Calculated properties

HSE06+D3(BJ) predicts that trigonal HgO (P3_221, trigonal) (ε_biax = +4.5% in the (11-20) plane, all other strains zero) has a lowest optical phonon at the zone centre (negative if imaginary) of 29.81 cm⁻¹.